First-principles data

compound	case	functional	remark	result
a free-standing (101) film of 5 cation layers cut from tetragonal (P42/nmc) HfO2	indexed on a 3.6 × 3.6 × 5.2 Å cell, with 6 H2O taken up on each face per 45 Å² cell	r2SCAN+rVV10	this method missed its lab check; the bare film is only metastable	adsorption energy per H2O relative to the bare film (negative if favorable) -1.125 eV
a free-standing (100) film of 6 cation layers cut from polar orthorhombic (Pca21) Hf0.5Zr0.5O2	polar axis c, Hf and Zr in alternate planes, with 2 × (O replaced by 2 F) on each face per 26 Å² cell	r2SCAN on r2SCAN+rVV10 geometries	not checked against measurements; the bare film is only metastable	ΔE_rxn per O exchanged for 2 F (clean-slab reference, HF consumed, H2O formed, negative if favored) -2.259 eV
a free-standing (100) film of 6 cation layers cut from antipolar orthorhombic (Pbca) ZrO2	indexed on a 10.1 × 5.3 × 5.1 Å cell, with 1 NH3 taken up on each face per 27 Å² cell	one-shot HSE06 on r2SCAN+rVV10 orbitals and geometries	not checked against measurements; the bare film is only metastable	adsorption energy per NH3 relative to the bare film (negative if favorable) -1.284 eV